{"compound": "H-terminated Si(100)-(2×1), one H per dimer atom", "system": "etch step (*Si)2(*SiH)SiH + H2O(g) → (*Si)(*SiH)SiH(OH) + *SiH (H2O breaking the Si-Si back bond), 1.18 nm² cell", "method": "transition-state theory on rev-vdW-DF2//r²SCAN+rVV10", "remark": "r2SCAN+rVV10 missed its lab check on barriers", "log10 of the reaction rate per free site (s⁻¹) from the gas at 1 Torr and 25 °C": -18.9, "log10 of the reaction rate per free site (s⁻¹) from the gas at 1 Torr and 250 °C": -9.8, "log10 of the reaction rate per free site (s⁻¹) from the gas at 1 Torr and 600 °C": -4.8, "base-10 logarithm of the forward rate constant in s⁻¹ at 25 °C, with the adsorbed state as the initial state": -12.7, "base-10 logarithm of the forward rate constant in s⁻¹ at 250 °C, with the adsorbed state as the initial state": -2.6}
{"compound": "the gas-phase dissociative ionization e⁻ + InMe2(OiPr) → InMe2⁺ + OiPr + 2 e⁻", "method": "CCSD(T)//ωB97X-D3(BJ)", "remark": "not checked against measurements", "thermodynamic threshold (T = 0 K) [eV]": 9.45}
{"compound": "Ag self-diffusion along the symmetric Σ5 [001] tilt boundary with (310) boundary plane in fcc Ag", "method": "PBEsol", "remark": "the same calculation in r2SCAN missed its lab check", "E_a along [001], with any defect formation energy included [eV]": 0.55, "E_a along [1-30], with any defect formation energy included [eV]": 0.84, "change in diffusion activation energy from bulk to boundary (direction of lowest activation energy) [eV]": -1.17}
{"compound": "amorphous indium-zinc oxide (5:1 In:Zn)", "system": "O atom (bonded to 2 In and 1 Zn; 2.73 Å from the defect) at interstitial H (charge +1; as a hydroxyl; nearest metals In at 2.4 Å, Zn at 2.5 Å, In at 2.6 Å, Zn at 2.9 Å and In at 3.2 Å)", "method": "r2SCAN", "remark": "not checked against measurements; a learned potential made the glass; without the cell's charged background, about 0.2 eV higher per unit of positive charge; with the core hole its sign may differ", "initial-state O 1s core-level binding energy shift relative to the O average in the defect-free film [eV]": -0.38, "initial-state O 1s core-level binding energy shift relative to the same atom in the defect-free structure [eV]": 0.04}
{"compound": "beta-Si3N4", "space_group": "P63/m", "system": "Zr on Si's site, neutral, 1e20 defects/cm³, averaged over directions", "method": "HSE06 (partly with r²SCAN force constants) + T-matrix and Boltzmann transport", "remark": "the same calculation in r2SCAN missed its lab check; may not be converged in the phonon mesh; this method makes the pure crystal's conductivity far too high", "lattice thermal conductivity at 300 K with defect scattering from the mass difference only [W/(m K)]": 103, "κ_L (300 K, defect IFC perturbation only) [W/(m K)]": 92.2}
{"compound": "non-polar orthorhombic (Pbcn) HfO2", "system": "clamped to the polar phase's (001) plane at -3% biaxial strain, in its own lowest orientation", "method": "HSE06 on r²SCAN+rVV10 geometries", "remark": "not checked against measurements", "highest occupied state relative to that of the polar Pca2_1 film (anion alignment) [eV]": -0.49, "conduction band edge relative to that of the polar Pca21 film, with levels aligned at the anions [eV]": 0.06}
{"compound": "SiH2F adsorbed on Si/Ti-terminated Ti5Si3(0001)", "method": "rev-vdW-DF2", "remark": "the program warned about an electronic state", "minimum adsorbate–surface Si–Ti distance [angstrom]": 2.50, "minimum adsorbate–surface H–Ti distance [angstrom]": 1.98, "intramolecular F–Si bond length of the adsorbed species [angstrom]": 1.62, "intramolecular Si–H bond length of the adsorbed species [angstrom]": 1.59}
{"compound": "gas-phase reaction V(OMe)4 + NH3 → V(NH2)(OMe)3 + MeOH", "method": "PBE0-D3(BJ)", "remark": "not checked against measurements", "298 K reaction enthalpy [kJ mol⁻¹]": 46.8, "entropy of reaction, ΔS_rxn (T = 298 K, P = 1 bar) [J/(mol K)]": 22}
{"compound": "polar orthorhombic (Pca21) HfO2 with Ni on 3.12% of the cation sites and compensating vacancies on 1.56% of the O sites", "system": "stress-free, one quasi-random Hf31NiO63 cell", "method": "r2SCAN", "remark": "not checked against measurements", "unit-cell dimension a [angstrom]": 5.244, "b [angstrom]": 5.027, "c-axis lattice parameter [angstrom]": 5.070}
{"compound": "a 6-atom Ir cluster on monolayer h-BN", "system": "lowest form found, unreacted with the surface", "method": "PBEsol", "remark": "the same calculation in r2SCAN+rVV10 missed its lab check", "per-atom dissociation energy of the supported cluster into isolated adatoms [eV]": 3.47, "energy to remove one atom from the cluster as an isolated adatom [eV]": 5.25, "per-atom energy with the bulk metal as zero [eV]": 3.28, "cluster binding energy per atom with respect to atoms in vacuum (> 0 if bound) [eV]": 5.10, "E_4 + E_2 − E_N (adsorbed clusters, N the total number of atoms) [eV]": 5.68, "E_3 + E_3 − E_N (adsorbed clusters, N the total number of atoms) [eV]": 6.19}
{"compound": "hydrogenated amorphous silicon carbide (SiC:H) with 42% H (modelled as Si40C44H60)", "system": "reaction Si-H + H2O → Si-OH + H2 of one molecule with one Si-H bond, mean over 3 typical bonds", "method": "PBE0-D3(BJ) on r²SCAN+rVV10 geometries", "remark": "barely checked against measurements; the glass is a bond-switching model; probably about 0.2 eV too low, to judge by coupled cluster on molecules", "transition-state energy relative to the gas-phase molecule and pristine glass [eV]": 2.09, "barrier to reaction from the molecule's energetically most favourable state beside the bond [eV]": 2.34}
{"compound": "magnesium at the Σ13 (320) symmetric tilt boundary about the [001] axis in fcc copper", "system": "substituting for Cu, 1.45 solute atoms per nm²", "method": "LAK + Landauer transport", "remark": "the same calculation in r2SCAN missed its lab check on pure metals' clean boundaries; may not be converged", "increase in resistance-area product over the clean boundary [fΩ m²]": 0.013, "ASR (area-specific resistance) [fΩ m²]": 0.133, "mean electron reflectance [%]": 13.4, "Landauer conductance per unit cross-sectional area [×10¹⁵ S/m²]": 1.007}
{"compound": "isolated system of one neutral potassium atom and one neutral lanthanum atom", "system": "lowest electronic state found, relative to the separate atoms", "method": "scalar-relativistic LDA", "remark": "not checked against measurements", "interaction energy at a separation of 1.2 Å [eV]": 80.55, "interaction energy at a separation of 1.3 Å [eV]": 56.24, "interaction energy at a separation of 1.4 Å [eV]": 39.61, "interaction energy at a separation of 1.5 Å [eV]": 27.92, "interaction energy at a separation of 1.6 Å [eV]": 19.75, "interaction energy at a separation of 1.8 Å [eV]": 9.788}
{"compound": "bare (110)-oriented molybdenum surface", "system": "C atom (bonded to 3 H and C; one of 3 alike) of intact adsorbed AlEt3, coverage 0.89 per nm²", "method": "PBEsol ΔSCF on r²SCAN+rVV10 geometries", "remark": "not checked against measurements; at best metastable, as a reacted form is lower", "core-level C 1s binding-energy shift (relative to C bonded to 3 H and C in gaseous AlEt3, after adding the adsorbate-free surface's work function) [eV]": -1.08}
{"compound": "HfZrO4", "space_group": "Pc", "system": "N on O's site next to a vacancy of O, polar orthorhombic phase, Hf and Zr in alternate (001) planes, charge 0, spin 1/2, on the O site with 1 Hf and 2 Zr at a mean 2.11 Å and the O site with 2 Hf and 2 Zr at a mean 2.19 Å, about C1 symmetry, nucleus: O with 2 Zr at 2.14 to 2.16 Å and 2 Hf at 2.14 to 2.28 Å, 2.16 Å from the atom with the most spin", "method": "r²SCAN on HSE06 geometries", "¹⁷O quadrupolar coupling constant C_Q [MHz]": -1.22, "atomic spin population (Voronoi partitioning) [electrons]": 0.016}
{"compound": "aqueous cleavage of the Hf-O bond of Hf(OH)3-OZr(OH)3 (a cluster model of doped or mixed HfO2) by water", "system": "3 further explicit waters, in pure water, hydrolysis", "method": "ωB97M-V/C-PCM//B3LYP-D4", "remark": "this method missed its lab check; the change with temperature is unreliable; the metal has fewer neighbors than in many solids, so may react far more easily than its film; the metal may hold too few waters; ωB97M-V's barriers on metals are below measured ones; forms with a further bridge, which can be much lower, were left out", "log10(k_Eyring/s⁻¹) per bond at 80 °C in pure water": 2.5, "log10(k_Eyring/s⁻¹) per bond at 160 °C in pure water": 4.2}
{"compound": "neutral Al–Sb bond hydrolysis in Al(OH)₂(H₂O)–SbH₂ (AlSb cluster model) in water", "system": "3 further explicit waters, in pure water, hydrolysis", "method": "r²SCAN-D4/SMD//B3LYP-D4", "remark": "this method missed its lab check; the change with temperature is unreliable; the metal has fewer neighbors than in many solids, so may react far more easily than its film; the metal may hold too few waters; ωB97M-V's barriers on metals are below measured ones", "log10(k_Eyring/s⁻¹) per bond at 80 °C in pure water": 9.5, "log10(k_Eyring/s⁻¹) per bond at 160 °C in pure water": 9.7}
{"compound": "gas-phase dissociative ionization e⁻ + Sn(NMe2)4 → Sn(NMe2)3 + NMe2⁺ + 2 e⁻", "method": "r²SCAN-D4//ωB97X-D3(BJ)", "remark": "not checked against measurements; a ground state's spin is unsure; the ion is taken intact, though it has a lower isomer", "thermodynamic threshold (T = 0 K) [eV]": 10.48}
{"compound": "native oxide of tungsten, modeled as amorphous WO₃ with 4.1 OH per nm²", "system": "reaction O-[C3H9Si]* + Hf(NMe2)4 → O-Hf(NMe2)3* + [C3H9Si]NMe2 (Hf(NMe2)4 = tetrakis(dimethylamido)hafnium) at a full inhibitor layer of (dimethylamino)trimethylsilane (bound by SiMe3(NMe2) + H* → SiC3H9* + C2H7N; 2.7 per nm²), 1.46 nm² cell, gas at 10 Pa", "method": "transition-state theory on optB88-vdW//r²SCAN+rVV10", "remark": "not checked against measurements; a lower path may exist; a surface atom is drawn up, over an unknown barrier; an unconfirmed saddle; one patch of a glass that a learned potential made; with estimated vibrations", "Arrhenius activation energy of the reaction from the adsorbed state at 250 °C [eV]": 2.51, "log10[k(250 °C)/s⁻¹] for the adsorbed precursor state reacting": -14.7, "log10(k_−1/s⁻¹) for the reverse step at 250 °C": 1.6, "log10 of the reaction probability per impingement at T = 250 °C": -26.0}
{"compound": "bare RuAl(110)", "system": "O atom (in C10H9Co2O4; bonded to C, and to Ru of the surface) of reacted dicobalt hexacarbonyl tert-butylacetylene (split into C10H9Co2O4 (on Al and Ru), 2 × CO (on Ru) and H (on Ru)), coverage 1.00 per nm²", "method": "r²SCAN ΔSCF on r²SCAN+rVV10 geometries", "remark": "not checked against measurements; other products may be lower", "core-level O 1s binding-energy shift (relative to O bonded to C in gaseous CCTBA, after adding the adsorbate-free surface's work function) [eV]": -3.94, "initial-state part of the O 1s shift (relative to O bonded to C in gaseous CCTBA, after adding the adsorbate-free surface's work function) [eV]": -0.96, "final-state (screening) part of the O 1s shift (relative to O bonded to C in gaseous CCTBA, after adding the adsorbate-free surface's work function) [eV]": -2.98}
{"compound": "Si-O bond breaking by the HF/H₃O⁺ pair in the water-solvated Si(CH₃)(OH)₂-OH cluster model of a low-dielectric-constant organosilicate", "system": "3 further explicit waters, etchant at 1 mol/L, its parts already together, an alternative to the lowest path found, associative path", "method": "ωB97M-V/SMD//B3LYP-D4", "remark": "this method missed its lab check", "Δ‡G at 25 °C (greatest increase from the reactants or any preceding local minimum) [kJ mol⁻¹]": 67.4}
{"compound": "In-Ga-Zn oxide (amorphous, 2:1:1 metal atomic ratio)", "system": "O atom (bonded to 1 In, 1 Ga and 1 Zn; 2.77 Å from the defect) at an O vacancy holding two H (charge 0; as two H on metals; the missing O was bonded to 1 In, 1 Ga and 1 Zn; nearest metals Zn at 1.5 Å, Ga at 2.0 Å, In at 2.2 Å, Ga at 2.8 Å and Zn at 3.7 Å)", "method": "HSE06 on r²SCAN geometries", "remark": "such values missed their lab check; a learned potential made the glass", "¹⁷O C_Q [MHz]": 4.01}
{"compound": "ZnInGaO₄ (IGZO)", "space_group": "R3m, #160", "system": "substitutional Al on the Ga site (AlGa), ordered model, neutral, averaged over directions", "method": "HSE06 (partly with r²SCAN force constants) + T-matrix and Boltzmann transport", "remark": "the same calculation in r2SCAN missed its lab check; the real, disordered material conducts heat much less well", "lattice contribution to the thermal conductivity at 300 K with 1 × 10¹⁷ defects per cm³ [W/(m K)]": 25.4, "lattice thermal conductivity κ_L (300 K, 1e18 defects/cm³) [W/(m K)]": 25.4, "lattice thermal conductivity at 300 K for a defect concentration of 1 × 10¹⁹ cm⁻³ [W/(m K)]": 25.3, "k_ph (300 K, defect conc. 1e20 cm⁻³) [W/(m K)]": 24.7, "lattice thermal conductivity κ_L (300 K, 1e21 defects/cm³) [W/(m K)]": 21.1}
{"compound": "OH⁺ + Cd(OH) + 2e⁻ fragmentation channel of gas-phase Cd(OH)₂ under electron impact", "method": "PBE0-D3(BJ)//ωB97X-D3(BJ)", "remark": "not checked against measurements", "thermodynamic threshold (T = 0 K) [eV]": 16.30}
{"compound": "Ru(10-15) with adsorbed RuO₂", "method": "optB88-vdW//rev-vdW-DF2", "remark": "the same calculation in rev-vdW-DF2 missed its lab check on binding energies", "Gibbs free energy change on adsorption (harmonic) at 200 °C and 10 Pa [eV]": -5.04, "Gibbs free energy change on adsorption (harmonic) at 300 °C and 10 Pa [eV]": -4.77, "Gibbs free energy change on adsorption (harmonic) at 400 °C and 10 Pa [eV]": -4.49}
{"compound": "In-Ga-Zn oxide (amorphous, 10:1:1 metal atomic ratio)", "system": "In atom (bonded to 7 O; to 6 O without the defect; 3.34 Å from the defect) at interstitial H (charge -1; as a hydroxyl; nearest metals In at 2.6 Å, In at 2.7 Å, In at 2.7 Å, In at 2.8 Å and In at 2.9 Å)", "method": "LAK on r²SCAN geometries", "remark": "such values missed their lab check, which had only other elements; a learned potential made the glass; it may ionize in a larger cell; metals trap two of the electrons, and in HSE06 such forms are almost never as stable as charge +1", "C_Q (e²qQ/h) of ¹¹⁵In [MHz]": 135}
{"compound": "isolated system of one neutral silicon atom and one neutral technetium atom", "system": "lowest electronic state found, relative to the separate atoms", "method": "scalar-relativistic ωB97M-V", "remark": "not checked against measurements", "interaction energy at a separation of 0.2 Å [eV]": 10931.0, "interaction energy at a separation of 0.25 Å [eV]": 6694.7, "interaction energy at a separation of 0.3 Å [eV]": 4380.5, "interaction energy at a separation of 0.35 Å [eV]": 3037.4, "interaction energy at a separation of 0.4 Å [eV]": 2184.3, "interaction energy at a separation of 0.45 Å [eV]": 1569.1}
{"compound": "the reaction Al(N(CH3)2)2* + ScI3* → Al(N(CH3)2)2I* + ScI2* on Al/Sc-terminated Al3Sc(111)", "method": "RPBE//rev-vdW-DF2", "activation energy relative to the separately adsorbed reactants [eV]": 1.21}
{"compound": "elementary step CH₂CHCCH₂* + * → CH₂CHCCH* + H* on Rh(211)", "method": "optB88-vdW//rev-vdW-DF2", "remark": "not checked against measurements", "energy change of the surface reaction, each species adsorbed on its own [eV]": -0.41}
{"compound": "amorphous Al2O3 with 7.2 OH per nm²", "system": "MoCl5 adsorbed on a full inhibitor layer of ethanethiol (bound by EtSH + OH* → C2H5S* + H2O; 4.5 per nm²), less one molecule per cell,, 1.11 nm² cell", "method": "transition-state theory on HSE06-D3(BJ)//r²SCAN+rVV10", "remark": "not checked against measurements; one patch of a glass that a learned potential made; the slab has a lower form; with estimated vibrations", "Arrhenius E_des for intact molecular desorption at 400 °C [eV]": 1.56, "log10 of the molecular desorption rate constant in s⁻¹ at 250 °C": 3.6, "log10 of the molecular desorption rate constant in s⁻¹ at 400 °C": 7.0, "log10 of the molecular desorption rate constant in s⁻¹ at 550 °C": 9.1}
{"compound": "wurtzite GaN", "space_group": "P63mc", "system": "F on N's site, charge +2, C3v symmetry, atom: the defect's F, with 4 Ga as neighbours", "method": "PBEsol at r²SCAN's lattice", "ω_E (stiffest axis, all other atoms clamped, 72-site cell, 1 k-point) [cm⁻¹]": 228}
{"compound": "IrCa₅", "space_group": "Pnma, #62", "system": "r2SCAN structure, axes c < a < b", "method": "r²SCAN + SOC + Boltzmann transport with a constant mean free path", "remark": "the same calculation in r2SCAN missed its lab check", "initial slope dρ_H/dB of the ordinary Hall resistivity for B ∥ a at 295 K (negative if electron-like) [×10⁻¹⁰ m³/C]": -8.76, "normal Hall coefficient at 295 K (low field along b, negative for n-type conduction) [×10⁻¹⁰ m³/C]": -3.95, "R_H (ordinary, B → 0, B ∥ c, T = 295 K, negative if electron-like) [×10⁻¹⁰ m³/C]": -3.72, "ordinary R_H at 295 K (low-field limit, directional average, negative if electron-like) [×10⁻¹⁰ m³/C]": -5.48}